Simulation summary

Ti₂InC (space group P6₃/mmc), biaxial ε_∥ = +2.4%, (101̄0) plane by PET-OMat-S (machine-learned potential) -> elastic strain energy 13.67 meV per atom, avg. in-plane stress (+ = tension) 5.795 GPa
Al₂NP (space group R3m), under biaxial strain of -3.6% in the (0001) plane, other dimensions fixed by r2SCAN+D3(BJ) -> elastic strain energy 36.48 meV per atom, avg. in-plane stress (+ = tension) -11.22 GPa
Mg₂Cd₂STe₃ (space group Cm), biaxial ε_∥ = -1.2%, (001) plane by BEEF-vdW -> elastic strain energy 1.656 meV per atom, avg. in-plane stress (+ = tension) -0.590 GPa
C49-titanium disilicide, uniaxial [001] strain of +1.5% by PET-OMat-S (machine-learned potential) -> elastic strain energy 2.158 meV per atom, uniaxial stress σ (positive in tension) 3.225 GPa
rhombohedral barium titanate, biaxial ε_∥ = -1.6%, (112̄0) plane by BEEF-vdW -> elastic strain energy 5.337 meV per atom, avg. in-plane stress (+ = tension) -3.759 GPa
Al₃NP₂ (space group P3m1), under biaxial strain of -3% in the (0001) plane, other dimensions fixed by GGA-PBEsol -> elastic strain energy 23.22 meV per atom, avg. in-plane stress (+ = tension) -7.766 GPa
InGa3As2Sb2 (space group R3m), -1.5% biaxial strain in the (11-20) plane by r²SCAN -> elastic strain energy 4.479 meV per atom, avg. in-plane stress (+ = tension) -1.826 GPa
MgZnS₂ (space group P3m1), uniaxial [11̄00] strain of +3% by GGA-PBEsol -> elastic strain energy 3.962 meV per atom, uniaxial stress σ (positive in tension) 2.061 GPa
Mg₈SeSTe₆ (space group Pm), uniaxial [010] strain of -2% by r2SCAN+D3(BJ) -> elastic strain energy 1.595 meV per atom, uniaxial stress σ (positive in tension) -0.842 GPa
HgMg₃Se₃Te (space group P3m1), biaxial ε_∥ = +1.2%, (112̄0) plane by r²SCAN -> elastic strain energy 1.706 meV per atom, avg. in-plane stress (+ = tension) 0.806 GPa
Sc₂InAl₂N₅ (space group R3̄m), under biaxial strain of -3.6% in the (0001) plane, other dimensions fixed by GGA-PBEsol -> elastic strain energy 51.80 meV per atom, avg. in-plane stress (+ = tension) -23.86 GPa
MgZn₂N₂ (space group P3̄m1), biaxial ε_∥ = -1%, (0001) plane by PET-OMat-S+D3(BJ) (machine-learned potential) -> elastic strain energy 2.004 meV per atom, avg. in-plane stress (+ = tension) -3.015 GPa